Simulation summary

Mn segregant at the Σ3 (111)[1-10] STGB in bcc Mo, one segregated atom for every 0.69 nm² of boundary
functional: RPBE
remark: only its sign in r2SCAN was checked against measurements
effect of solute on work of separation, per solute atom, Rice-Wang (positive = cohesion-enhancing, negative = embrittling), ground-state solute site on either fracture surface: 0.23 eV

Cl at the Σ5 (310)[001] symmetric tilt grain boundary in fcc Cu, one solute atom per 0.81 nm²
functional: r2SCAN
remark: only its sign was checked against measurements
effect of solute on work of separation, per solute atom, Rice-Wang (positive = cohesion-enhancing, negative = embrittling), ground-state solute site on either fracture surface: -2.99 eV
change in work of separation per unit area (solute at its most stable site on either fracture surface): -0.59 J/m^2